First-principles data

[PBEsol+D3(BJ)] RbHI₂ (space group I4/mcm, no. 140): elastic constant C13 = 9.93 GPa, elastic constant C33 = 14.87 GPa, elastic constant C44 = 2.16 GPa, Poisson's ratio (Hill average) = 0.349, longitudinal speed of sound in a polycrystal = 2.229 km/s, transverse speed of sound in a polycrystal = 1.072 km/s
[DFT-HSE06] Ir₂CdAl (space group P4/mmm, no. 123): elastic constant C13 = 156.2 GPa, elastic constant C33 = 278.7 GPa, elastic constant C44 = 121.3 GPa, Poisson's ratio (Hill average) = 0.289, longitudinal speed of sound in a polycrystal = 4.828 km/s, transverse speed of sound in a polycrystal = 2.629 km/s
[vdW-DF-C09] LuHBr₂ (space group P6₃/mmc, no. 194): elastic constant C13 = 9.66 GPa, elastic constant C33 = 39.23 GPa, elastic constant C44 = 9.43 GPa, Poisson's ratio (Hill average) = 0.241
[DFT-PBEsol] BaPtZn2 (space group R-3m): elastic constant C13 = 26.86 GPa, elastic constant C33 = 82.67 GPa, elastic constant C44 = 10.83 GPa, Poisson's ratio (Hill average) = 0.367, longitudinal speed of sound in a polycrystal = 3.216 km/s, transverse speed of sound in a polycrystal = 1.474 km/s
[DFT-PBEsol] KNaAsH (space group P3m1, no. 156): elastic constant C13 = 3.56 GPa, elastic constant C33 = 30.19 GPa, elastic constant C44 = 4.17 GPa, Poisson's ratio (Hill average) = 0.284, longitudinal speed of sound in a polycrystal = 3.502 km/s, transverse speed of sound in a polycrystal = 1.923 km/s
[SOGGA] ScInAl₂N₄ (space group R-3m, no. 166): elastic constant C13 = 97.48 GPa, elastic constant C33 = 493.9 GPa, elastic constant C44 = 136.5 GPa, Poisson's ratio (Hill average) = 0.228, longitudinal speed of sound in a polycrystal = 8.757 km/s, transverse speed of sound in a polycrystal = 5.202 km/s
[DFT-PBEsol] CoWF₆ (space group R-3, no. 148): elastic constant C13 = 17.95 GPa, elastic constant C33 = 61.10 GPa, elastic constant C44 = 30.77 GPa, largest spin moment on one atom = 2.361 μB, Poisson's ratio (Hill average) = 0.103, longitudinal speed of sound in a polycrystal = 2.799 km/s
[DFT-PBEsol] CdIn₄P₄S (space group R3m, no. 160): elastic constant C13 = 38.85 GPa, elastic constant C33 = 118.2 GPa, elastic constant C44 = 24.87 GPa, Poisson's ratio (Hill average) = 0.306, longitudinal speed of sound in a polycrystal = 4.670 km/s, transverse speed of sound in a polycrystal = 2.468 km/s
[HSE12s] Ti₂TaBi (space group P4/mmm, no. 123): elastic constant C13 = 86.93 GPa, elastic constant C33 = 268.9 GPa, elastic constant C44 = 76.94 GPa, Poisson's ratio (Hill average) = 0.275, longitudinal speed of sound in a polycrystal = 4.726 km/s, transverse speed of sound in a polycrystal = 2.633 km/s
[DFT-PBEsol] PdBaAs (space group P-6m2, no. 187): elastic constant C13 = 37.44 GPa, elastic constant C33 = 90.66 GPa, elastic constant C44 = 25.17 GPa, Poisson's ratio (Hill average) = 0.328, longitudinal speed of sound in a polycrystal = 3.845 km/s, transverse speed of sound in a polycrystal = 1.944 km/s
[DFT-PBEsol] Ga2AlP2As (space group I-4m2): elastic constant C13 = 58.62 GPa, elastic constant C33 = 122.5 GPa, elastic constant C44 = 60.02 GPa, Poisson's ratio (Hill average) = 0.255, Vickers hardness (empirical estimate) = 7.118 GPa, longitudinal speed of sound in a polycrystal = 5.994 km/s
[vdW-DF3-opt1] TaPt₂Al (space group P4/mmm, no. 123): elastic constant C13 = 214.9 GPa, elastic constant C33 = 271.7 GPa, elastic constant C44 = 125.0 GPa, Poisson's ratio (Hill average) = 0.368, longitudinal speed of sound in a polycrystal = 4.402 km/s, transverse speed of sound in a polycrystal = 2.013 km/s